First-principles data

Within r²SCAN+rVV10, Fr2U3Se8 in C2/m is found to have a closest U–Se contact distance of 2.72 angstrom and a closest Fr–Se contact distance of 3.60 angstrom.

Within r²SCAN+U, Ca₄NiCo₃Si₈O₂₄ in P1, triclinic is found to have a closest Si–O contact distance of 1.59 angstrom, a closest Ni–O contact distance of 2.06 angstrom, a closest Co–O contact distance of 2.07 angstrom and a closest Ca–O contact distance of 2.33 angstrom.

Within r²SCAN+rVV10, NiH4I2O10·6H2O in P21/c is found to have a closest H–O contact distance of 0.97 angstrom, a closest I–O contact distance of 1.79 angstrom and a closest Ni–O contact distance of 2.04 angstrom.

C₁₁H₁₀BrNO₂ in P2₁, monoclinic was studied in r²SCAN+rVV10, where its closest C–H contact distance equals 1.08 angstrom, its closest C–O contact distance equals 1.21 angstrom, its smallest carbon–carbon separation d_min equals 1.38 angstrom, its closest C–N contact distance equals 1.39 angstrom and its closest C–Br contact distance equals 1.98 angstrom.

Within r2SCAN meta-GGA, Fe₅Ge₃ in C2/c, monoclinic is found to have a closest Fe–Ge contact distance of 2.42 angstrom and a smallest iron–iron separation d_min of 2.49 angstrom.

Within r2SCAN meta-GGA, LaRhN in P4₂/mmc, tetragonal is found to have a closest Rh–N contact distance of 1.92 angstrom and a closest La–N contact distance of 2.66 angstrom.

Within r2SCAN meta-GGA, Nb2VAu in P4/mmm is found to have a closest Nb–V contact distance of 2.70 angstrom and a closest Nb–Au contact distance of 2.88 angstrom.

Within r2SCAN meta-GGA, YPd₄Au₃O₁₂ in Im-3, cubic is found to have a closest Au–O contact distance of 2.03 angstrom, a closest Pd–O contact distance of 2.07 angstrom and a closest Y–O contact distance of 2.60 angstrom.

Within r2SCAN meta-GGA, ScMnFeGe₂ in I-4m2, tetragonal is found to have a smallest germanium–germanium separation d_min of 2.40 angstrom, a closest Fe–Ge contact distance of 2.44 angstrom, a closest Mn–Ge contact distance of 2.44 angstrom and a closest Sc–Ge contact distance of 2.94 angstrom.

C12H13F3N2O4 in P21 was studied in r²SCAN+rVV10, where its closest H–N contact distance equals 1.03 angstrom, its closest C–H contact distance equals 1.08 angstrom, its closest C–O contact distance equals 1.21 angstrom, its closest C–F contact distance equals 1.34 angstrom and its smallest carbon–carbon separation d_min equals 1.39 angstrom.

Cs₂KNpF₆ in R-3m, rhombohedral was studied in r²SCAN+U, where its closest Np–F contact distance equals 2.30 angstrom, its closest K–F contact distance equals 2.55 angstrom and its closest Cs–F contact distance equals 3.21 angstrom.

Within r²SCAN+rVV10, SrCaY₂Te₄ in P2/m, monoclinic is found to have a closest Y–Te contact distance of 3.08 angstrom, a closest Ca–Te contact distance of 3.17 angstrom and a closest Sr–Te contact distance of 3.22 angstrom.

Ti₂CoPd in P4/mmm, tetragonal was studied in r2SCAN meta-GGA, where its closest Ti–Co contact distance equals 2.60 angstrom and its closest Ti–Pd contact distance equals 2.73 angstrom.

Nb₇Te₁₂ in C2/m, monoclinic was studied in r²SCAN+rVV10, where its closest Nb–Te contact distance equals 2.78 angstrom.

Ba₈Ag₂Ga in C2/m, monoclinic was studied in r2SCAN meta-GGA, where its closest Ba–Ag contact distance equals 3.33 angstrom and its closest Ba–Ga contact distance equals 3.51 angstrom.

BaIrAuGa₂ in P4/mmm, tetragonal was studied in r2SCAN meta-GGA, where its closest Ir–Ga contact distance equals 2.37 angstrom, its closest Ir–Au contact distance equals 2.71 angstrom and its closest Ba–Au contact distance equals 3.35 angstrom.